Computed values

Ba4As2O [I4mm] by r2SCAN+rVV10 => m*_DOS (electrons) 0.33 m_e, effective density of states in the conduction band at room temperature 4.8e+18 cm^-3, energy separation between the two lowest conduction bands 0.44 eV, effective mass of holes 0.43 m_e, m*_DOS,h 0.91 m_e, valence band effective density of states Nv at room temperature 2.2e+19 cm^-3